Cs$_{2}$NiAs$_{4}$ (Cccm)
functional: r2SCAN meta-GGA
magnetic moment: 0.00 μB per atom

NaMnWCl$_{6}$ (P312)
functional: r2SCAN+U
magnetic moment: 0.00 μB per atom

K$_{4}$NiO$_{4}$ (I-4)
functional: r2SCAN meta-GGA
magnetic moment: 0.00 μB per atom

Tl3Mo2Br9 (P1)
functional: r2SCAN+rVV10
magnetic moment: 0.00 μB per atom

CuMg(CO$_{3}$)$_{2}$ (P-1)
functional: r2SCAN meta-GGA
magnetic moment: 0.10 μB per atom

manganese (Cmcm)
functional: r2SCAN meta-GGA
magnetic moment: 0.00 μB per atom

Li$_{2}$Be$_{3}$GeN$_{4}$ (R3m)
functional: r2SCAN meta-GGA
magnetic moment: 0.00 μB per atom

Cu2MnO4 (Imma)
functional: r2SCAN meta-GGA
magnetic moment: 0.14 μB per atom

antimony trifluoride (R-3)
functional: r2SCAN+rVV10
magnetic moment: 0.00 μB per atom

cubic Laves phase CaIr$_{2}$
functional: r2SCAN meta-GGA
magnetic moment: 0.15 μB per atom

SbTe$_{2}$ (C2/m)
functional: r2SCAN+rVV10
magnetic moment: 0.00 μB per atom

manganese ferrite (Pmn2$_{1}$)
functional: r2SCAN+U
magnetic moment: 0.00 μB per atom
measured: MnFe2O4 (Fd-3m): saturation moment per atom 0.714 μB (extrapolated to 0 K)

EuBi$_{3}$O$_{4}$Cl$_{3}$ (I4mm)
functional: r2SCAN+rVV10
remark: the magnetic order is undecided
magnetic moment: 0.61 μB per atom

Rb$_{4}$Ge$_{4}$Si$_{3}$O$_{16}$ (R3m)
functional: r2SCAN meta-GGA
magnetic moment: 0.00 μB per atom

LiCo$_{3}$Ge$_{2}$ (P6/mmm)
functional: r2SCAN meta-GGA
magnetic moment: 0.00 μB per atom

CuSiS (P-3m1)
functional: r2SCAN meta-GGA
magnetic moment: 0.00 μB per atom